At the r2SCAN level, tetragonal Zr4AlGe7 in I-4m2, No. 119 shows a calculated band gap E_g of 0.0 eV.
At the PBEsol level, Hf2AlC MAX phase shows a compression modulus of 144 GPa.
According to r2SCAN, monoclinic Rb2Mn3O4 (221) in C2/c, No. 15 has a γ_surf of 0.5 J/m2.
At the r2SCAN+U level, CrTiO4 in P21/c shows a magnetization M of 0.3 μB per atom.
According to r2SCAN, orthorhombic TiTa6W5 in Amm2, No. 38 has a modulus of rigidity (G) of 72 GPa and a modulus of elasticity in tension of 197 GPa.
According to r2SCAN+rVV10, KGe3As3 in Pnma (temperature: 30) has a r2SCAN BTE lattice thermal conductivity along c at 30 K of 6.77 W/mK.
At the r2SCAN level, hexagonal Ta3AlB8 in P6/mmm, No. 191 shows a modulus of rigidity (G) of 166 GPa and a modulus of elasticity in tension of 411 GPa.
At the r2SCAN+rVV10 level, trigonal TlScMo2O8 in P-3m1, No. 164 shows a heat of formation of -2.4 eV atom⁻¹.
According to r2SCAN, tetragonal Fe5Ir3 in P4/mmm, No. 123 has a site magnetic moment (max.) of 3.29 μ_B, a saturation magnetization of 2.04 T, an absolute spin polarisation at the Fermi level of 33 % and a ferromagnetic stabilization energy relative to the lowest competing magnetic order of 31 meV per magnetic atom.
At the r2SCAN+DMFT at 600 K with a fixed double counting level, hexagonal HfCoSn in P-62m, No. 189 shows a change in resistivity ρ on lowering the assumed scattering rate from Γ to Γ/10 of 84 %.
According to r2SCAN, orthorhombic WCoB (101) in Pnma, No. 62 (without spin polarization) has a vacuum work function of 4.9 eV.
According to r2SCAN+rVV10, trigonal Na2BaO2 in P-3m1, No. 164 has a ρ_calc of 4.30 g/cm^3 and a cohesive energy per atom of 3.99 eV atom⁻¹.